Computed values

Cl2 adsorbed on Ge(100)-(2×1), with one Cl on each dimer atom, coverage 0.78 per nm², intact by HSE06-D3//r2SCAN+rVV10 (remark: not checked against measurements; at best metastable, as a reacted form is lower in r2SCAN+rVV10) => energy of adsorption, negative when adsorption is favorable -0.20 eV
SiMe3(OEt) adsorbed on Si(100)-(2×1), with one H on each dimer atom, coverage 0.85 per nm², intact by r2SCAN+rVV10 in VASP (remark: not checked against measurements) => energy of adsorption, negative when adsorption is favorable -0.41 eV